| Crystal | Symmetry | Case | Method | Remark | Result |
|---|---|---|---|---|---|
| Br1 Cl3 Cs1 Ge1 Rb1 | Amm2, no. 38 | - | DFT-PBEsol | doubtful | reciprocal of the direction-averaged inverse hole effective mass 0.196 m_0 |
| InCrO2 | R-3m | (11-20) surface, 9.0 Å film | DFT-PBEsol | - | spin polarisation of the electronic states near the Fermi level 63.32 %; max. atomic spin moment ms 2.386 Bohr magnetons |
| Mo1 Se6 W1 | Amm2, no. 38 | - | DFT (LDA) | - | atomic volume 23.7 Å^3/atom |
| ZnGeO3 | Pnma | Ga substituting for Ge, 1 in 8 | DFT-PBEsol | - | energy of substitution 1.27 eV |
| Al3 Ir1(010) slab | Pnma, no. 62 | 11.5 Å film | sX-LDA | doubtful: it includes the strain energy of another functional's geometry | γ_surf 1.70 J/m² |
| Ta3W3Al2 | R32 | - | rev-vdW-DF2 | - | theoretical electronic band gap 0.00 eV |
| Hf5 N6 Ti1 | R32, no. 155 | neutral Hf vacancy defect (site 2 of 2), 48-atom cell | DFT-PBEsol | - | density of states within about 0.4 eV of the Fermi energy 0.282 states/eV per atom |
| YRhAl4Ge2 | R-3m | (11-20) surface, 4.1 Å film | PET-OMAD-S (machine-learned potential) | - | γ_surf 1.29 J/m² |
| Ba3 O7 Sc2 | I4/mmm, no. 139 | neutral Ba vacancy defect (9-fold site), 60-atom cell, from the pure elements | hybrid DFT (HSE06) | doubtful: it includes the strain energy of another functional's geometry | energy of formation 10.05 eV |
| Co3 Ni1(11-20) slab | R-3m, no. 166 | 3.7 Å film | hybrid DFT (HSE06) | - | density of states within about 0.2 eV of the Fermi energy 0.118 states/eV per atom; spin polarisation of the electronic states near the Fermi level 70.11 %; max. atomic spin moment ms 2.247 Bohr magnetons |
| Ce2SO3 | Pn-3m | - | DFT-PBEsol | doubtful: the cell and its end members may not have kept one structure | enthalpy of mixing ΔH_mix from the Fm-3m end members CeO2 and CeS2 418.7 meV per atom |
| Ag3 Nb2 Pd5 Pt2 | Cm, no. 8 | - | DFT-PBEsol | - | ΔHf -0.29 eV per atom |
| Al4 Ge1 Mn4 Si3 | I4mm, no. 107 | - | optPBE-vdW | doubtful: it includes the strain energy of another functional's geometry | enthalpy of mixing ΔH_mix from the P4/nmm end members MnAlGe and MnAlSi 2.352 meV per atom |
| WV2IrO8 | Imm2 | (010) surface, 9.9 Å film | EV93 | - | vacuum work function 4.67 eV |
| In1 Mg3 Rh3 | R-3m, no. 166 | substitutional Ir impurity at the Rh site, 1 in 12 | DFT (r2SCAN) | - | energy of substitution 0.38 eV |
| As1 F5 K1 O1 Rb1 | Imm2, no. 44 | - | DFT (r2SCAN) | - | electron effective mass m* 0.83 m_0 |
| Ag1 La4 Zn3 | P4/mmm, no. 123 | substitutional Zr impurity at the La site (next to 4 Ag, 6 La and 4 Zn), 1 in 16 | DFT-PBEsol | - | density of states within about 0.4 eV of the Fermi energy 0.956 states/eV per atom |
| Cu4 Mg1 Ti1 | P4/mmm, no. 123 | neutral antisite Ti on the Mg sublattice, 24-atom cell | DFT (r2SCAN) | - | mean outward relaxation of the nearest neighbours around the defect -0.031 Å; greatest distance moved by any host atom 0.052 Å |
| Cu4 Ni7 Pd1 Sn4 | Pmmm, no. 47 | - | optB86b-vdW | - | density of states within about 0.4 eV of the Fermi energy 0.556 states/eV per atom |
| Mn1 Pt1 S4 | P2/m, no. 10 | - | DFT (r2SCAN) | - | theoretical electronic band gap 0.18 eV |
| As2 Sb2 Te3 | C2/m, no. 12 | - | rVV10 | - | theoretical electronic band gap 0.00 eV |
| rock-salt TiC | Fm-3m, no. 225 | substitutional Nb impurity at the Ti site, 1 in 27 | DFT (r2SCAN) | - | density of states within about 0.4 eV of the Fermi energy 0.145 states/eV per atom |
| Ti2Mo2CN | Imm2 | (010) surface, 6.3 Å film | DFT (r2SCAN) | - | vacuum work function 3.91 eV |
| VW2MoSi8 | P4/mmm | Sb substituting for Si (next to 5 Si, 4 V and 1 W), 1 in 32 | r²SCAN+D3(BJ) | - | energy of substitution 1.81 eV |
| θ-Al2O3 | - | substitutional Pb impurity at the Al site (4-fold site), 1 in 16 | DFT (r2SCAN) | - | lattice parameter a 11.95 Å; cell length b 2.950 Å; lattice parameter c 5.716 Å; average bond length at the dopant site (4 nearest neighbors) 2.119 Å; change in average atomic volume 4.278 % |
| As1 Ba2 Ga1 Pt6 | R-3m, no. 166 | neutral Pt vacancy defect, 30-atom cell | DFT (r2SCAN) | - | mean outward relaxation of the nearest neighbours around the defect 0.114 Å; greatest distance moved by any host atom 0.308 Å |
| luberoite (Pt5Se4) | - | - | hybrid DFT (HSE06) | - | theoretical electronic band gap 0.00 eV |
| Ru1 Sn2 | I4/mcm, no. 140 | substitutional Mn impurity at the Sn site, 1 in 16 | hybrid DFT (HSE06) | - | density of states within about 0.4 eV of the Fermi energy 0.455 states/eV per atom; spin polarisation of the electronic states near the Fermi level 3.65 %; total magnetization of the cell 3.95 Bohr magnetons; max. atomic spin moment ms 4.448 Bohr magnetons |
| Ti2Ni2Ga | P4/mbm | neutral Ti-on-Ga antisite, 30-atom cell | DFT (r2SCAN) | - | density of states within about 0.4 eV of the Fermi energy 0.720 states/eV per atom |
| Br1 H1 K2 S1 | P21/m, no. 11 | neutral Ne at an interstitial site, 40-atom cell, from the pure elements | DFT (r2SCAN) | - | energy of formation 0.39 eV |
| RbHS | Cmcm | - | DFT-PBEsol | - | theoretical minimum vertical band gap 2.941 eV |
| Pt1 Rh2(0001) slab | P-3m1, no. 164 | 19.9 Å film | DFT (r2SCAN) | - | γ_surf 2.51 J/m² |